- Li<sub>3</sub>Al<sub>2</sub> (R-3m): isotropic Eliashberg theory in PBEsol superconducting temperature by isotropic Eliashberg theory 0.0 K
- LaCo2SiB (I4mm): isotropic Eliashberg theory in PBEsol superconducting temperature by isotropic Eliashberg theory 0.0 K
- Sr<sub>2</sub>AgAu (Amm2): isotropic Eliashberg theory in PBEsol superconducting temperature by isotropic Eliashberg theory 0.0 K
- Mg2IrH4 (C2/m): isotropic Eliashberg theory in r2SCAN superconducting temperature by isotropic Eliashberg theory 4.1 K
- CsCl-type ScZn: isotropic Eliashberg theory in PBEsol superconducting temperature by isotropic Eliashberg theory 0.0 K
- SrRhAs (P2<sub>1</sub>3): isotropic Eliashberg theory in PBEsol superconducting temperature by isotropic Eliashberg theory 0.0 K
- Ca2GaSi3 (P3m1): isotropic Eliashberg theory in PBEsol superconducting temperature by isotropic Eliashberg theory 7.5 K
- Pb<sub>4</sub>As<sub>3</sub> (R-3m): isotropic Eliashberg theory in PBEsol superconducting temperature by isotropic Eliashberg theory 0.3 K
- Ni<sub>5</sub>GaAs (P4/mmm): isotropic Eliashberg theory in PBEsol superconducting temperature by isotropic Eliashberg theory 0.0 K
- Ba<sub>2</sub>Mg (I4/mmm): isotropic Eliashberg theory in PBEsol superconducting temperature by isotropic Eliashberg theory 0.2 K
- Zr<sub>3</sub>TiPb<sub>2</sub>N<sub>2</sub> (P3m1): isotropic Eliashberg theory in PBEsol superconducting temperature by isotropic Eliashberg theory 0.3 K
- TiTc<sub>3</sub> (Fm-3m): isotropic Eliashberg theory in PBEsol superconducting temperature by isotropic Eliashberg theory 11.6 K; vs experiment: Ti0.25Tc0.75 (alloy, bcc, Im-3m): superconducting temperature = 5.1 K (polycrystal, as-cast, inductive)
- Li<sub>3</sub>Be<sub>2</sub>GeSi (R3m): isotropic Eliashberg theory in PBEsol superconducting temperature by isotropic Eliashberg theory 3.3 K
- Ba<sub>3</sub>Au (R-3m): isotropic Eliashberg theory in PBEsol superconducting temperature by isotropic Eliashberg theory 0.0 K
- Pd<sub>6</sub>PbSe<sub>2</sub> (I4mm): isotropic Eliashberg theory in PBEsol superconducting temperature by isotropic Eliashberg theory 0.2 K
- CaYSi<sub>4</sub> (I-4m2): isotropic Eliashberg theory in r2SCAN superconducting temperature by isotropic Eliashberg theory 2.4 K
- PaAu<sub>2</sub>In (Fm-3m): isotropic Eliashberg theory in PBEsol superconducting temperature by isotropic Eliashberg theory 0.0 K
- Ti<sub>2</sub>TcPt (Fm-3m): isotropic Eliashberg theory in PBEsol superconducting temperature by isotropic Eliashberg theory 1.7 K
- PdTeSe (P3m1): isotropic Eliashberg theory in PBEsol superconducting temperature by isotropic Eliashberg theory 0.8 K
- NaAgIn<sub>4</sub>Sn (P4/mmm): isotropic Eliashberg theory in PBEsol superconducting temperature by isotropic Eliashberg theory 2.7 K
- USi3 (Pm-3m): isotropic Eliashberg theory in PBEsol superconducting temperature by isotropic Eliashberg theory 0.0 K
- Ta<sub>2</sub>Te (P4/nmm): isotropic Eliashberg theory in PBEsol superconducting temperature by isotropic Eliashberg theory 7.9 K
- ScNbRhH<sub>2</sub> (P4/nmm): isotropic Eliashberg theory in PBEsol superconducting temperature by isotropic Eliashberg theory 1.9 K
- ThPb (Fm-3m): isotropic Eliashberg theory in PBEsol superconducting temperature by isotropic Eliashberg theory 0.0 K